At the ωB97M-V//r²SCAN+rVV10 level, bis(N,N'-diisopropylacetamidinato)cobalt adsorbed on α-cristobalite SiO2(101) with 4.9 single silanols per nm² (coverage 0.61 per nm², intact) (remark: the same calculation in r2SCAN+rVV10 missed its lab check) shows an adsorption energy, negative when adsorption is favourable of -1.25 eV.
At the r²SCAN with semicore states level, an O atom (bonded to 3 In and 1 Ga at 1.95 to 2.44 Å) in amorphous phase of In-Ga-Zn-O with 2:1:1 cation stoichiometry (quenched, defect-free, sample ID 4) (remark: such values missed their lab check; a learned potential made the glass) shows a ¹⁷O quadrupole coupling C_Q (eQV_zz/h) of 3.10 MHz.
According to ωB97M-V//ωB97X-D3(BJ), the gas-phase dissociation C3H8 → nPr + H (parent molecule: propane) (remark: not checked against measurements) has a BDE at 0 K of 4.28 eV.
At the LAK + Boltzmann transport with a constant mean free path level, Ni11 Zr9 (I4/m) (structure optimized with r2SCAN) (remark: not checked against measurements) shows an orbital magnetoresistance with the field perpendicular to the current (three-axis average, field × mean free path = 100 T nm) of 4.5 %, an orbital magnetoresistance with the field perpendicular to the current (three-axis average, field × mean free path = 1000 T nm) of 110 %, an orbital contribution to the longitudinal magnetoresistance at Bλ = 100 T nm, averaged over x, y and z of 2.2 % and an orbital contribution to the longitudinal magnetoresistance at Bλ = 1000 T nm, averaged over x, y and z of 31 %.
According to hybrid DFT (HSE06), a rhenium substitutional on zirconium (Re(Zr)) in baddeleyite (ZrO₂) (μ_tot(q = +2) = 1 μB, μ_tot(q = +1) = 2 μB) (remark: the host also self-traps holes; from an extrapolated curve; such barriers missed their lab check, and real ones can be far lower) has an Eb,p (classical, CC diagram, q = +1 before capture) of 0.35 eV.
At the ωB97X-D3(BJ) level, gaseous SiH(NH2)2⁺ (singlet, cation of: diamidohydridosilicon) shows a distance between the central Si atom and a coordinating H atom of 1.460 Å, a distance between the central Si atom and a coordinating N atom of 1.642 Å, a H–Si–N angle of 119 degrees and a N–Si–N angle of 122 degrees.
At the DFT (PBEsol) level, an α-In2Se3-type monolayer of Ga2S3 (at +2% biaxial strain, in a form with sixfold metals and the middle anion centred (AbCaB), on the polar form's lattice) (remark: not checked against measurements) shows an E − E_polar of 429.85 meV per 5-atom cell.
At the scalar-relativistic LDA level, an isolated pair of neutral F and Ti atoms (lowest electronic state found, relative to the separate atoms) (remark: not checked against measurements) shows an interatomic potential at 1.5 Å of -6.198 eV.
According to optB88-vdW//rev-vdW-DF2, SiHCl₃ adsorbed at the Ru/Si-terminated (110) face of CsCl-type RuSi (remark: the same calculation in rev-vdW-DF2 missed its lab check on binding energies; some starts fell apart, so it may be short-lived) has a G_ads (harmonic), 10 Pa, 200 °C of 0.77 eV, a G_ads (harmonic), 10 Pa, 300 °C of 1.01 eV and a G_ads (harmonic), 10 Pa, 400 °C of 1.24 eV.
According to rev-vdW-DF2, Cu(111) with adsorbed CH₃N(CH₂)CH₃ (remark: this method missed its lab check) has a formation energy taking CH₄(g), NH₃(g) and H₂(g) as reference states of 2.75 eV.
According to RPBE//rev-vdW-DF2, the CH₃C(O)₂CHC(CH₃)O* fragmentation step giving CH₃C(CH)O* + CH₃C(O)O* on an Ru(0001) slab has a transition-state energy relative to the adsorbed reactant of 0.08 eV.
At the HSE06 on r²SCAN geometries level, a Zn atom (bonded to 4 O; 3.41 Å from the defect) at an O vacancy (charge +2; the missing O was bonded to 1 In and 2 Zn; nearest metals In at 2.1 Å, Zn at 2.3 Å, Zn at 3.0 Å, Ga at 3.3 Å and Zn at 3.4 Å) in amorphous phase of In-Ga-Zn-O with 1:3:6 cation stoichiometry (remark: such values missed their lab check; a learned potential made the glass) shows a C_Q (e²qQ/h) of ⁶⁷Zn of 35.9 MHz.